First-principles data

RPBE predicts that Ti4N5 (I4/m) (slab: large) (remark: +0.34 eV on another face) has a DFT-RPBE ΔΔE_ads(H − Cl) of -0.03 eV.